DFT results

## oxygen vacancy in low-density amorphous InGaZnO$_4$ (5.53 g/cm³), sample #1, 168 atoms
HSE06 + transition-state theory with r²SCAN prefactors results
remark: a learned potential made the glass; not checked against measurements
log10 of the defect's diffusivity in cm²/s (at 100 °C, Fermi level at the conduction band minimum, with trapping at charge 0): -21.0
log10 of the defect's diffusivity in cm²/s (at 200 °C, Fermi level at the conduction band minimum, with trapping at charge 0): -16.9
log10 of the defect's diffusivity in cm²/s (at 300 °C, Fermi level at the conduction band minimum, with trapping at charge 0): -14.2
log10 of the defect's diffusivity in cm²/s (at 400 °C, Fermi level at the conduction band minimum, with trapping at charge 0): -12.4